Simulation summary

According to r2SCAN on HSE06 geometries, a native O interstitial paired with a substitutional Si impurity at the Hf site in ferroelectric orthorhombic hafnium dioxide (charge -1, spin 1/2, about C1 symmetry, nucleus: O with 1 O at 1.98 Å and 3 Hf at 2.03 to 2.19 Å, 1.98 Å from the atom with the most spin) (remark: this charge is never the stable one; the electron may be partly the host's own) has an eQV_zz/h at the ¹⁷O nucleus of -6.18 MHz and a net spin within the atom's Voronoi cell of 0.447 electrons.
According to HSE06-D3(BJ)//r2SCAN+rVV10, the etch step (*O)Si(OH)3 + H2O(g) → *OH + Si(OH)4(g) (H2O breaking the last Si-O back bond; once the site has reacted with 2 H2O) on α-cristobalite SiO₂(101) with a surface NH₂ density of 4.9 nm⁻² (1.63 nm² cell) (remark: the surface is metastable, as it has a lower form) has a slab LUMO energy vs. vacuum after reaction, with any gas-phase product removed of -0.70 eV.